Computed values

1. an N dangling bond (backed by two Si) near the interface of Si3N4 on the polar faces of GaN, 4.8 Å into the amorphous Si3N4 from interface 2, the N face, (000-1), of GaN against Si3N4, total charge 0, reaction: N• + H2 → N-H + H: r2SCAN meta-GGA (remark: one path at one site in one model; not checked against measurements) energy of the initial state relative to the neutral dangling bond alone and H2 in the gas 0.42 eV, energy of the transition state relative to the neutral dangling bond alone and H2 in the gas 0.48 eV, energy of the final state relative to the neutral dangling bond alone and H2 in the gas 0.02 eV, reaction energy from separated reactants to separated products 0.02 eV
2. Si dangling bond backed by two O and one Si near the SiO₂/Si(110) interface, 1.4 Å into the amorphous SiO2 from interface 1, total charge 0, reaction: Si• + H2 → Si-H + H: HSE06 hybrid DFT (remark: one path at one site in one model; the released atom ends up bonded, not free; this method missed its lab check) energy of the initial state relative to the neutral dangling bond alone and H2 in the gas 0.16 eV, energy of the transition state relative to the neutral dangling bond alone and H2 in the gas 1.00 eV, energy of the final state relative to the neutral dangling bond alone and H2 in the gas 0.18 eV, reaction energy from separated reactants to separated products 0.72 eV
3. Si dangling bond backed by two C and one N near the nitrided SiO2/4H-SiC(11-20) interface, 0.6 Å into the 4H-SiC from interface 1, total charge 0, reaction: Si• + H2 → Si-H + H: r2SCAN+rVV10 (remark: one path at one site in one model; the same calculation in HSE06 missed its lab check) energy of the initial state relative to the neutral dangling bond alone and H2 in the gas 0.05 eV, energy of the final state relative to the neutral dangling bond alone and H2 in the gas 0.59 eV, reaction energy from separated reactants to separated products 0.67 eV
4. a Si dangling bond (backed by three O) near the interface of nitrided SiO2 on Si0.75Ge0.25(110) strained to Si, 6.1 Å into the amorphous SiO2 from interface 1, total charge 0, reaction: Si• + H2 → Si-H + H: RPBE (remark: one path at one site in one model; the same calculation in HSE06 missed its lab check) energy of the initial state relative to the neutral dangling bond alone and H2 in the gas 0.14 eV, energy of the transition state relative to the neutral dangling bond alone and H2 in the gas 0.70 eV, energy of the final state relative to the neutral dangling bond alone and H2 in the gas 0.68 eV, reaction energy from separated reactants to separated products 0.55 eV